Calculated properties

At the transition-state theory on rev-vdW-DF2//r²SCAN+rVV10 level, the reaction N-H* + Hf(NMe2)4 → N-Hf(NMe2)3* + HNMe2 (Hf(NMe2)4 = tetrakis(dimethylamido)hafnium) on AlN(0001), with NH2 on three in four of the top Al atoms and NH3 on the rest (1.00 nm² cell, gas at 10 Pa) (remark: this method missed its lab check on sticking probabilities; crowded by its periodic images; includes a surface proton's move; the polar slab has an unscreened field) shows a log10(net TOF / s⁻¹) at 150 °C, without competing reactions of -7.3, a log10(net TOF / s⁻¹) at 250 °C, without competing reactions of -6.7, a log10(net TOF / s⁻¹) at 350 °C, without competing reactions of -6.3 and a log10(net TOF / s⁻¹) at 450 °C, without competing reactions of -6.0.
At the r²SCAN ΔSCF on r²SCAN+rVV10 geometries level, an O atom (bonded to C and Hf, and to Hf of the surface; one of 2 alike) of intact adsorbed Hf(OMe)4 on hydroxylated m-HfO₂(1̄11) with terminal and bridging OH coverages of 2.3 and 2.3 nm⁻² (0.76 nm⁻² coverage) (remark: not checked against measurements; a bond of the surface opens) shows an O 1s core-level shift with respect to O bound to C and Hf in gaseous hafnium tetramethoxide of -0.39 eV, an initial-state part of the O 1s shift (relative to O bonded to C and Hf in gaseous Hf(OMe)4) of 0.84 eV and a final-state (screening) part of the O 1s shift (relative to O bonded to C and Hf in gaseous Hf(OMe)4) of -1.23 eV.
According to hybrid DFT (HSE06), wurtzite GaN alloyed with Sc at 8.33% of the cation sites (0 GPa, Ga₄₄Sc₄N₄₈ quasirandom supercell, single configuration, one polar domain) (remark: not checked against measurements) has a piezoelectric modulus e33 of 0.96 C/m², a piezoelectric modulus e31 of -0.45 C/m², a piezoelectric modulus e15 of -0.28 C/m² and a substrate-clamped piezoelectric coefficient (e31,f) of -0.74 C/m².
At the ωB97M-V//ωB97X-D3(BJ) level, the gas-phase dissociative ionization e⁻ + MoO2(OMe)2 → MoO(OMe)2⁺ + O + 2 e⁻ (remark: not checked against measurements) shows a thermochemical threshold Eth(0 K) of 13.62 eV.
According to r²SCAN+rVV10, substitutional defect Zr_Mo in an unsupported 2H-MoTe₂ sheet one monolayer thick has a preferred charge state when the Fermi level lies at the middle of the band gap of -1 e.
According to HSE06-D3(BJ)//r²SCAN+rVV10, the reaction O-[C3H9Si]* + Ru(acac)3 → O-Ru(acac)2* + [C3H9Si]acac (Ru(acac)3 = tris(acetylacetonato)ruthenium) at a full inhibitor layer of (dimethylamino)trimethylsilane (bound by SiMe3(NMe2) + H* → SiC3H9* + C2H7N; 2.8 per nm²) on amorphous SiO2 with 4.1 OH per nm² (1.45 nm² cell) (remark: not checked against measurements; from a constrained structure, not a true saddle; one patch of a glass that a learned potential made; the slab has a lower form) has an energy of the transition state with respect to the separated reactants of 3.54 eV.
According to r²SCAN+rVV10, tetragonal HfO₂ (P42/nmc) with cation sites 12.5% occupied by V and 3.12% vacant as charge compensation (unstressed, disorder represented by a single Hf₂₇V₄O₆₄ quasirandom cell) (remark: this method missed its lab check; the tetragonal cell is distorted, and is tetragonal only on average) has a relative energy with respect to the ferroelectric Pca2_1 phase of -15.2 meV per formula unit.
According to CCSD(T)//ωB97X-D3(BJ), gaseous GaMe(NMe2) (name: (dimethylamido)(methyl)gallium) (remark: not checked against measurements) has an ionisation energy (vertical) of 7.28 eV, an AIE of 6.13 eV, an electron affinity (vertical) of 0.85 eV, an EA_ad of 1.29 eV and a VDE of the anion of 1.62 eV.
At the DFT (r2SCAN) level, an In atom (neighbours O at 2.05, 2.12, 2.15 and 2.35 Å; nearest metal In at 3.25 Å; 1.46 Å from the defect) with the most spin in its sphere at an O vacancy (charge +1; the missing O was bonded to 3 In; nearest metals In at 1.5 Å, In at 1.9 Å, In at 3.4 Å, Zn at 3.5 Å and In at 3.5 Å) in amorphous ternary oxide containing indium and zinc in a mole ratio of 2 to 1 (remark: not checked against measurements; a learned potential made the glass; it may ionize in a larger cell; this method's Ga and In couplings were 30 to 70% too small in two measured radicals; the isotropic part lacks core polarization; this form is never the stable one in HSE06) shows a ¹¹⁵In isotropic hyperfine coupling constant of 2166 MHz, a ¹¹⁵In hyperfine coupling tensor principal component (smallest in magnitude) of 2091 MHz, a ¹¹⁵In A-tensor principal value (middle by absolute value) of 2095 MHz and a strongest principal hyperfine coupling to the indium-115 nucleus of 2311 MHz.
According to r²SCAN+rVV10//rev-vdW-DF2, the elementary step Ru(CH₂)* + * → Ru* + CH₂* on Ru(0001) (remark: this method puts whole depositions too far uphill) has a ΔE of reaction with adsorbates at infinite separation of -0.21 eV.
At the hybrid DFT (HSE06) level, a substitutional Ca impurity at the Ti site in rutile titanium dioxide (chemical potentials referenced to the elemental phases) (remark: a hybrid suits this metal reservoir poorly; not checked against measurements) shows a ΔHf (EF = E_VBM + Eg/2) of 3.64 eV, a favoured charge state with the Fermi energy at the middle of the band gap of -2 e, an E_f(q = 0, EF = E_VBM) of 6.37 eV and an E_f(q = -2, EF = E_VBM) of 7.05 eV.
According to transition-state theory on r²SCAN+rVV10 (no better than guessing on published processes), the initial uptake of tricarbonyl(trimethylenemethane)ruthenium after the inhibitor butyltrihydroxysilane (100 Pa; a full layer wherever it stays) on bare TiN(100) versus amorphous SiO2 with 4.1 OH per nm² (precursor at 10 Pa) (remark: this method missed its lab check on sticking probabilities; first steps on ideal surfaces, not a film's selectivity; one patch of a glass that a learned potential made; the limits are for a further step that takes 1 s or no time; the reference surface relaxed to a lower form; the slab has a lower form; this approach missed its lab check on selectivity; uptake on SiO2 may be too high; uptake on TiN(100) may be too low) has a lower-bound log₁₀ uptake-rate ratio, TiN(100)/SiO₂, at 150 °C of -93.2, a lower-bound log₁₀ uptake-rate ratio, TiN(100)/SiO₂, at 250 °C of -75.5, a lower-bound log₁₀ uptake-rate ratio, TiN(100)/SiO₂, at 350 °C of -63.5, an upper limit of lg(R_TiN(100)/R_SiO₂) at T = 150 °C of -82.5, an upper limit of lg(R_TiN(100)/R_SiO₂) at T = 250 °C of -65.0 and an upper limit of lg(R_TiN(100)/R_SiO₂) at T = 350 °C of -54.7.
At the LDA on r²SCAN+rVV10 geometries level, an unsupported (101) nanosheet comprising 8 cationic layers of orthorhombic Pbcn-ZrO₂ (Miller indices referred to a 5.0 × 5.6 × 5.2 Å cell, 2 H₂O adsorbed per 41 Å² surface cell on each side) (remark: not checked against measurements; the Pbcn crystal isn't quite a minimum; it may have no barrier to the lower form; only metastable) shows an energy with respect to the bulk monoclinic (P21/c) phase and isolated H₂O at 0 K of 218.8 meV per cation.
At the rev-vdW-DF2//r²SCAN+rVV10 level, the reaction SiCl2(g) + H* → SiHCl2* (insertion in a surface bond) at a surface C atom on 4H-SiC(0001̄) covered with H (0.98 nm² surface cell) (remark: not checked against measurements) shows an activation barrier relative to the adsorbed state of 1.80 eV, an ETS − E(separated reactants) of 1.45 eV, a backward reaction barrier of 3.19 eV and an effective energy barrier (largest climb from any state to any later state on the path) of 1.80 eV.
According to r²SCAN+rVV10, Si₀.₅Ge₀.₅(100)-(2×1) with one H per dimer atom, after substituting I for 3.3 H per nm² (1.23 nm² surface cell) (remark: one random arrangement of the alloy; this method missed its lab check on level shifts) has a change in vacuum level on surface modification, aligned to the potential in the slab interior of 0.80 eV.
According to LAK ΔSCF on r²SCAN geometries, a Zn atom (neighbours O at 1.92, 1.97, 2.03 and 2.44 Å; nearest metal Zn at 2.84 Å; 3.95 Å from the defect) at an O vacancy (charge +2; the missing O was bonded to 3 In and 1 Ga; nearest metals Ga at 1.6 Å, In at 2.1 Å, In at 2.5 Å, In at 2.8 Å and In at 3.3 Å) in amorphous indium gallium zinc oxide with an atomic ratio of In:Ga:Zn = 4:1:1 (remark: not checked against measurements; a learned potential made the glass; without the cell's charged background, about 0.2 eV higher per unit of positive charge) has a Zn 2p core-level shift (CLS) from the mean Zn binding energy in the pristine film of 0.32 eV.
According to r²SCAN+rVV10, the band of the wag of GeH2 bonded to two Si (mixed with the twist of GeH2 bonded to two Si; one mode per cell) at the reacting site before the step Cl* + H* → HCl(g) (with both atoms from the first of two neighbouring top atoms that aren't dimerised (SiH-Cl and GeH-H); each site atom also has an outer H) on otherwise H-terminated Si(001)-2×1 (cell area 2.4 nm²) has a harmonic vibrational wavenumber ν̃ of 590 1/cm and a harmonic frequency with H replaced by D of 423 1/cm.
At the r²SCAN+rVV10 level, Cu6 cluster on Ta(110) (lowest-energy geometry found, no chemical reaction with the support) (remark: this method missed its lab check) shows an energy per atom to break the cluster up completely into isolated adatoms on the surface of 0.12 eV, an energy cost of splitting off one atom as an isolated adatom of 0.22 eV, an E_f/atom, referenced to the bulk metal of -0.08 eV, an E_bind per atom, free-atom reference (positive = stable) of 4.22 eV, an energy required to break up into separate 4- and 2-atom clusters on the surface of 0.24 eV and an energy required to break up into separate 3- and 3-atom clusters on the surface of 0.22 eV.
At the r²SCAN+rVV10 level, one Al atom on a free-standing trigonal-prismatic (1H) MoSe₂ monolayer with two adjacent Se top-bottom pairs missing (at the site with the largest binding energy) shows a normal distance to the central plane of the 2D layer of 1.01 Å, a net Bader charge of Al of 1.54 e, an atomic moment of aluminum by Hirshfeld analysis of 0.04 μ_B, a total spin moment M_tot of 1 μ_B, a minimum Al–Mo separation of 2.43 Å and a minimum Al–Se separation of 2.53 Å.
At the RPBE//rev-vdW-DF2 level, MoCl₄* on NH-precovered Mo(110), 7.1 NH nm⁻² (surface cell area 1.12 nm²) (remark: the same calculation in rev-vdW-DF2 missed its lab check on clean surfaces; the layer rearranges into a higher form than its reference, and a lower one may exist; it may split as it lands; an adsorbed state may be short-lived; the layer has a lower arrangement that the search missed; the search may have missed a lower arrangement of the layer) shows a change in adsorption energy relative to the clean surface (positive = weaker binding) of 1.05 eV.
At the DD-PBE0 level, a substitutional nitrogen impurity (N_O) in an amorphous oxide of In and Ga in the atomic ratio 3:1 (oxygen site, original nearest neighbors: Ga 1.82 Å, In 2.23 Å, In 2.24 Å) (remark: a learned potential made the glass; not checked against measurements, and a related check on crystals missed; a single hole may be bound too weakly; one site in one model) shows an effective electron correlation energy (U) of -0.10 eV.
According to r²SCAN+rVV10, a freestanding Hf₀.₅Zr₀.₅O₂ membrane with (001) faces and 6 cation layers, derived from the polar oIII polymorph (Pca2_1) (each surface takes up 1 H₂O per 26 Å² cell, polar direction c, Hf and Zr ordered in alternate layers, face polarities refer to the film as cut) (remark: not checked against measurements; the film left that phase as it relaxed, and what it became depends on the search) has an effective CN in cation plane 1, counted from the surface toward which the polarization points of 6.0, an effective CN in cation plane 2, counted from the surface toward which the polarization points of 6.5, an effective CN in cation plane 3, counted from the surface toward which the polarization points of 6.4, an effective CN in cation plane 4, counted from the surface toward which the polarization points of 6.3, an effective CN in cation plane 5, counted from the surface toward which the polarization points of 6.5 and an effective CN in cation plane 6, counted from the surface toward which the polarization points of 5.7.
According to r²SCAN+rVV10, antipolar orthorhombic (Pbca) Hf0.5Zr0.5O2 with Ca on 3.12% of the cation sites and compensating vacancies on 1.56% of the O sites (clamped to the polar phase's (111) plane at -3% biaxial strain, in its own lowest orientation, one quasi-random Zr16Hf15CaO63 cell) has an effective coordination number (ECN) of O of 3.4 and an average bond length of O of 2.118 Å.
According to rev-vdW-DF2, TiI3 adsorbed on Si/Ti-terminated Ti5Si3(0001) (remark: this method missed its lab check) has an adsorption energy, with more negative values meaning stronger binding of -4.95 eV and a formation energy relative to Ti(s), HI(g) and H₂(g) of -7.34 eV.